TiTaRu6 (space group P4/mmm), neutral Ta-on-Ru antisite (next to 8 Ru and 4 Ti), 32-atom cell
functional: PBEsol
density of states within about 0.4 eV of the Fermi level: 1.062 states/eV per atom

CoCu2In2 (space group Fmmm)
functional: PBEsol
density of states within about 0.4 eV of the Fermi level: 0.857 states/eV per atom
spin polarisation near the Fermi level: -54.70 %
largest spin moment on one atom: 1.310 μB

Al4SbTe3 (space group I4/mmm)
functional: v2-sregTM
density of states within about 0.4 eV of the Fermi level: 0.335 states/eV per atom

Hf2ZrTaS8 (space group P2/m)
functional: rev-vdW-DF2
density of states within about 0.4 eV of the Fermi level: 0.286 states/eV per atom

NbNi2Si2 (space group I4/mmm)
functional: TM
density of states within about 0.4 eV of the Fermi level: 0.569 states/eV per atom

C8Si5Ta3 (space group Pm)
functional: BEEF-vdW
density of states within about 0.4 eV of the Fermi level: 0.334 states/eV per atom

La2Cu3Ge (space group Fmmm), neutral Ge-on-Cu antisite (site 2 of 2), 36-atom cell
functional: vdW-DF3-opt2
density of states within about 0.4 eV of the Fermi level: 0.671 states/eV per atom

AgLiSc4Zn2 (space group C2/m)
functional: PBEsol
density of states within about 0.4 eV of the Fermi level: 1.028 states/eV per atom